Calculated properties

At the Boltzmann equation in r2SCAN level, thallium tin sulfide (Tl2Sn2S3) [C2/c] shows a mean relative phonon linewidth at room temperature (BTE, r2SCAN) of 19.94 %.

At the phonons at Γ and the response to a field (r2SCAN+rVV10) level, silver cadmium gallium telluride (AgCd2GaTe4) [I-42m] (temperature: 900, bands: hse06, carriers: holes, doping: 19) shows a low-frequency dielectric constant used as input to AMSET of 11.2 and a polar phonon effective energy ħω_eff of 20 meV.